Task: estimate the r²SCAN ΔSCF on r²SCAN+rVV10 geometries result for a surface Cu atom (bonded to H and 8 Cu, and to Si of the adsorbate; 0.1 Å above the adsorbate-free surface's top heavy atom; one of 3 alike) beside reacted SiH3(NiPr2) (split into C6H16NSi (on Cu) and H (on Cu)) on Cu(100) (clean surface) (areal coverage of 0.99 per square nanometer) (remark: its lab check passed, but had no case like this; other products may be lower).
Answer: Cu 2p3/2 core-level binding energy (CLBE, Fermi-level reference, aligned to one measured peak) 933.02 eV, ΔE_B(Cu 2p3/2) relative to the substrate line 0.21 eV, ΔBE_initial(Cu 2p3/2) vs. substrate peak 0.16 eV and final-state contribution to the Cu 2p3/2 core-level shift relative to the substrate peak 0.05 eV